{"compound": "ZrB2", "space_group": "P6/mmm", "system": "Cl trapped at a vacancy of B, Cl next to 3 B and 6 Zr", "method": "r²SCAN", "remark": "not checked against measurements", "binding energy of interstitial Cl to the vacancy (positive if they attract, without zero-point energy) [eV]": 6.37, "binding energy of interstitial Cl to the vacancy (positive if they attract, with zero-point energy) [eV]": 6.42}